{"formula": "CaC2-type BaO2", "case": "+3% uniaxial deformation along [110]", "xc": "HSE06@PBE", "calculated minimum vertical band gap [eV]": 3.833}
{"formula": "WNbSe2Te2", "sg": "P3m1, no. 156", "xc": "rev-vdW-DF2", "mean atomic volume [Å3/atom]": 24}